Computed values

According to r2SCAN+rVV10 shifted to the HSE06 gap, Cs2CuVSe4 (Fddd) has a calculated blueshift of the absorption onset from the bandgap of 0.38 eV, a direct-transition absorption onset at α = 10 × 10⁴ cm⁻¹ of 2.50 eV, a direct absorption coefficient at 589 nm of 0.00 per μm and a photovoltaic efficiency limit of a 0.5 μm film from direct optical transitions of 12.6 %.

At the r²SCAN level, ScMnCu4Ga2 (P4/mmm) shows a CIELAB lightness L* of 75, a CIELAB a* of 4, a yellowness (b*) of 7 and a metric chroma C*ab of 9.

According to r2SCAN+rVV10, C10H22O2Sn (P-1) has an electron density-of-states effective mass of 4.7 m₀, a conduction band effective density of states Nc at 300 K of 2.6e+20 per cm³, an energy separation to the next conduction band of 0.23 eV, a mh of 3.2 m₀, a valence band DOS mass of 5.5 m₀ and a Nv at 300 K of 3.2e+20 per cm³.

According to r2SCAN+U, Co3O2F4 (P-1) has a mean Bader charge on cobalt atoms of 1.71 e, a mean Bader charge on oxygen atoms of -1.06 e and a mean Bader charge on fluorine atoms of -0.76 e.

At the r²SCAN level, V7Ga3 (C2/m) shows an orbital-resolved DOS at EF for V 3d (eV⁻¹ per V atom) of 0.67, an orbital-resolved DOS at EF for Ga 4s (eV⁻¹ per Ga atom) of 0.013 and an orbital-resolved DOS at EF for Ga 4p (eV⁻¹ per Ga atom) of 0.15.

At the r²SCAN level, Y3CSe (C2/c) shows a mean atomic volume of 23.8 Å3/atom.

According to r²SCAN, Ru2Ir (C2/m) has a real part of the dielectric constant at a wavelength of 633 nm of 7.0 and an imaginary permittivity ε″ at 633 nm of 43.

At the r²SCAN level, CaAg2AlS4 (I-42m) shows a bare conduction-electron plasma energy Ep of 2.46 eV, a minimum principal-axis bare plasma energy ħω_p,min of 1.33 eV, a first (lowest) plasmon energy of 17.10 eV, an interband absorption onset energy of 0.39 eV, a total solar absorptance of an opaque surface of 78 % and a daylight transmittance of a 10 nm film of 80 %.